Task: estimate the r2SCAN+rVV10 result for Ba$_{2}$Sn$_{3}$O$_{8}$ (C2/m).
Answer: ρ 6.04 g cm⁻³, energy relative to competing phases 73 meV per atom and atomisation energy per atom 5.24 eV atom⁻¹

Task: estimate the r2SCAN+rVV10 result for As$_{2}$OS$_{2}$ (P$\bar{1}$).
Answer: ρ 3.81 g cm⁻³, energy relative to competing phases 66 meV per atom and atomisation energy per atom 3.51 eV atom⁻¹

Task: estimate the r2SCAN+U result for 4H-BaSrMn$_{2}$O$_{6}$.
Answer: ρ 5.84 g cm⁻³ and energy relative to competing phases 29 meV per atom

Task: estimate the DFT-r2SCAN result for BaAu$_{4}$Ga$_{4}$ (P4$_{2}$/nmc).
Answer: ρ 10.66 g cm⁻³, energy relative to competing phases 4 meV per atom, atomisation energy per atom 3.47 eV atom⁻¹ and DOS at E$_{F}$ 0.40 per eV per atom

Task: estimate the r2SCAN+U result for Cu$_{6}$Mn$_{9}$O$_{20}$ (P$\bar{1}$).
Answer: ρ 5.45 g cm⁻³ and energy relative to competing phases 20 meV per atom

Q: What does DFT-r2SCAN give for CaGdAlO4 (I4mm)?
A: The ρ is 6.02 g cm⁻³, the energy relative to competing phases is 5 meV per atom and the atomisation energy per atom is 6.48 eV atom⁻¹.

Task: estimate the DFT-r2SCAN result for Pt$_{4}$B (P4/nmm).
Answer: ρ 18.87 g cm⁻³, energy relative to competing phases 61 meV per atom, atomisation energy per atom 5.91 eV atom⁻¹ and DOS at E$_{F}$ 0.54 per eV per atom

Q: What does DFT-r2SCAN give for Rh4Ge3As (Pm)?
A: The ρ is 9.61 g cm⁻³, the energy relative to competing phases is -5 meV per atom, the atomisation energy per atom is 5.12 eV atom⁻¹ and the DOS at E$_{F}$ is 0.27 per eV per atom.

Q: What does DFT-r2SCAN give for MgHg2Te3 (Cc)?
A: The ρ is 6.41 g cm⁻³, the energy relative to competing phases is 13 meV per atom and the atomisation energy per atom is 2.05 eV atom⁻¹.

Q: What does DFT-r2SCAN give for Ba$_{2}$SrUO$_{6}$ (P2$_{1}$/c)?
A: The ρ is 6.63 g cm⁻³, the energy relative to competing phases is -31 meV per atom and the atomisation energy per atom is 6.18 eV atom⁻¹.

Q: What does DFT-r2SCAN give for SrSm$_{2}$O$_{4}$ (Fd$\bar{3}$m)?
A: The ρ is 6.00 g cm⁻³ and the energy relative to competing phases is 37 meV per atom.

Task: estimate the r2SCAN+U result for Fe$_{4}$Ti$_{2}$O$_{9}$ (P1).
Answer: ρ 4.90 g cm⁻³ and energy relative to competing phases 7 meV per atom

Q: What does DFT-r2SCAN give for BaSmAl$_{4}$ (F$\bar{4}$3m)?
A: The ρ is 4.77 g cm⁻³, the energy relative to competing phases is 98 meV per atom and the DOS at E$_{F}$ is 0.44 per eV per atom.

Task: estimate the DFT-r2SCAN result for Nd$_{2}$Pt$_{3}$P (Fmmm).
Answer: ρ 11.80 g cm⁻³, energy relative to competing phases 36 meV per atom and DOS at E$_{F}$ 0.30 per eV per atom

Q: What does DFT-r2SCAN give for Th2C (Fd-3m)?
A: The ρ is 10.53 g cm⁻³, the energy relative to competing phases is 51 meV per atom, the atomisation energy per atom is 6.75 eV atom⁻¹ and the DOS at E$_{F}$ is 0.84 per eV per atom.

Q: What does r2SCAN+rVV10 give for In$_{4}$Se$_{3}$S (P6$_{3}$mc)?
A: The ρ is 5.27 g cm⁻³, the energy relative to competing phases is 8 meV per atom and the atomisation energy per atom is 3.38 eV atom⁻¹.